At the DFT-HSE06 level, La4ZnAg5 (Amm2) shows a density of states within about 0.2 eV of the Fermi level of 0.623 states/eV per atom.
At the r2SCAN+D3(BJ) level, TlOI (Pmmn, no. 59) shows a bulk modulus of 31 GPa.
At the B1WC level, GaAl5SbAs5 (Pmm2, no. 25) (+3% shear strain between [100] and [010]) shows a calculated smallest direct gap of 1.694 eV.
At the DFT-HSE06 level, LaNi2C4 (I41/amd) shows a calculated band gap of 0.00 eV.
According to SevenNet-0 (machine-learned potential), Ga5Al3N4As4 (R3m, no. 160) has a shear modulus (Hill average) of 27.80 GPa, a Young's modulus (Hill average) of 74.45 GPa, an elastic constant C11 of 93.13 GPa, an elastic constant C12 of 47.10 GPa, an elastic constant C13 of 70.97 GPa and an elastic constant C33 of 193.8 GPa.
At the HISS level, Ta2Al3Ti2 (R-3m, no. 166) shows a density of states within about 0.2 eV of the Fermi level of 0.628 states/eV per atom, an elastic constant C11 of 221.5 GPa, an elastic constant C12 of 119.5 GPa, an elastic constant C13 of 82.26 GPa, an elastic constant C33 of 277.9 GPa and an elastic constant C44 of 47.37 GPa.
According to DFT (LDA), PdLi8 (I4/mmm, no. 139) has a density of states within about 0.2 eV of the Fermi level of 0.403 states/eV per atom.
At the MACE-MPA-0 (machine-learned potential) level, Ca2Y3ScO8 (Cm, no. 8) shows an energy of formation of -3.46 eV per atom.